DFT results

compound; space group; method; mean atomic volume [Å^3/atom]
Na2ZnSiSe4; I-4; r²SCAN; 26